TaTiCo$_6$ (#123) by GGA-PBEsol => near-Fermi-level density of states (DOS, window half-width ≈ 0.2 eV) 1.156 states/eV per atom, G$_{Hill}$ 138.7 GPa, VRH Young's modulus 352.6 GPa, c$_{11}$ 379.6 GPa, c$_{12}$ 197.2 GPa, c$_{13}$ 197.1 GPa
ScAu$_5$Si (#123) by GGA-PBEsol => near-Fermi-level density of states (DOS, window half-width ≈ 0.2 eV) 0.467 states/eV per atom